Computed values

Compound & Space group & System & Method & Surface formation energy [J/m²] \\
\hline
CsTbZnSe$_3$ & Cmcm, #63 & (011) surface plane & r2SCAN & 0.39 \\